Calculated properties

We ran GGA-PBE on Ti2Mo2CN (I-4m2) (at 3 GPa) and found that its volume per atom is 12.6 Å³ per atom.

When AlBi2FeO6 (#146) is calculated with r²SCAN (remark: doubtful: it includes the strain energy of another functional's geometry), the E_form is -1.91 eV/atom.

When GaAlPSb (#160) is calculated with rev-vdW-DF2, the E_form is -0.22 eV/atom.

When HfTiZr2S8 (#121) is calculated with GGA-PBE (remark: doubtful), the electron effective mass is 0.63 m₀.

We ran optB88-vdW on Ge8SSe7 (Cm) and found that its theoretical smallest direct gap is 0.972 eV.

When KTi2TaO6 (#99) (at a pressure of 15 GPa) is calculated with HSE03 (remark: not the ground state), the magnetic moment is 0.19 Bohr magnetons per atom.

When CoAg2Al (#156) is calculated with PW91, the electronic DOS in a window of about ±0.2 eV centered on the Fermi energy is 0.625 states/eV per atom, the Fermi velocity averaged over the Fermi surface is 4.026 10⁵ m/s and the spin polarization near the Fermi level is -36.04 %.

We ran SevenNet-l3i5 (machine-learned potential) on Bi2RuVO6 (#123) (at a pressure of 12 GPa) and found that its volume per atom is 11.7 Å³ per atom.